Simulation summary

SCAN gives L12 AuAg$_{3}$ (remark: doubtful: it includes the strain energy of another functional's geometry) a mixing enthalpy (reference states: Au and Ag, both in space group Fm$\bar{3}$m) of -68.17 meV per atom.